Simulation summary

We ran r2SCAN with HSE06 band edges on a Pm-on-Hg substitution in BeHgSe2 (Pna21) (remark: 4f levels left out) and found that its (+1/-1) thermodynamic transition level above the valence band edge is 1.79 eV and its (+1/-1) thermodynamic transition level below the conduction band edge is 0.12 eV.
When Ga2Ca2O5 (110) (Ima2) (half a layer of Ga termination above CaO, from the bulk band edges) is calculated with HSE06, the electron affinity (EA) is 2.24 eV.